Calculated properties

PBEsol predicts that Zr substituting for La (next to 1 Ag and 2 Rh) in La8Rh5Ag (I-4) (1 in 16) has a D(E) averaged from about 0.4 eV below to about 0.4 eV above EF of 0.717 states/eV per atom. r2SCAN predicts that the neutral point defect V(Sn) (site 2 of 4) in Sn4GeSi9 (Cm) (42-site supercell) has a D(E) averaged from about 0.4 eV below to about 0.4 eV above EF of 0.160 states/eV per atom. PBEsol gives Na substituting for Sr (next to 4 Ag and 3 Ga) in Sr2AgGa (P21/m) (1 in 16) a D(E) averaged from about 0.4 eV below to about 0.4 eV above EF of 0.733 states/eV per atom. r²SCAN+SOC predicts that B substituting for C (site 2 of 7) in TiHf5NbC7 (Cm) (1 in 21) has a D(E) averaged from about 0.4 eV below to about 0.4 eV above EF of 0.175 states/eV per atom. HSE06 gives rock-salt TiN (Fm-3m) a D(E) averaged from about 0.4 eV below to about 0.4 eV above EF of 0.317 states/eV per atom. r²SCAN+D3(BJ) predicts that the neutral point defect V(O) in RbO8 (P4/mmm) (36-site supercell) has a D(E) averaged from about 0.4 eV below to about 0.4 eV above EF of 0.358 states/eV per atom. SOGGA11 predicts that Nb2Ti2C3 (P-1) has a D(E) averaged from about 0.4 eV below to about 0.4 eV above EF of 0.406 states/eV per atom. HSE06 predicts that Au substituting for Pt in TiCoPtCu (Pmmm) (1 in 8) has a D(E) averaged from about 0.4 eV below to about 0.4 eV above EF of 0.335 states/eV per atom. PBEsol gives Zn5Ba (Cmcm) a D(E) averaged from about 0.4 eV below to about 0.4 eV above EF of 0.394 states/eV per atom. LDA gives Ga2Cu4Y (I4/mmm) a D(E) averaged from about 0.4 eV below to about 0.4 eV above EF of 0.329 states/eV per atom. MS1 predicts that Eu2SO6 (C2/c) has a D(E) averaged from about 0.4 eV below to about 0.4 eV above EF of 0.597 states/eV per atom, a spin polarisation in the vicinity of the Fermi level of 100 % and a largest local magnetic moment (spin contribution) of 5.994 μB. PBEsol predicts that a neutral Sc vacancy in Sc2HfN2 (R-3m) (35-atom cell) has a D(E) averaged from about 0.4 eV below to about 0.4 eV above EF of 0.519 states/eV per atom. HSE06 gives the neutral point defect Ge(Sn) in Sn2AgGeAs4 (I-42m) (32-site supercell) a D(E) averaged from about 0.4 eV below to about 0.4 eV above EF of 0.273 states/eV per atom. r²SCAN+D3(BJ)-ATM gives the point defect Li(Ti) (12-fold site) in Ti5Se4 (I4/m) (10% Li doping) a D(E) averaged from about 0.4 eV below to about 0.4 eV above EF of 0.663 states/eV per atom. r2SCAN gives the point defect Mg(Mn) in L10 AlMn (1 out of 16) a D(E) averaged from about 0.4 eV below to about 0.4 eV above EF of 0.529 states/eV per atom, a spin polarisation in the vicinity of the Fermi level of -34.03 %, a cell spin magnetic moment of 41.15 μB and a largest local magnetic moment (spin contribution) of 3.095 μB. TPSS gives fluorite-type In2Pt a D(E) averaged from about 0.4 eV below to about 0.4 eV above EF of 0.414 states/eV per atom.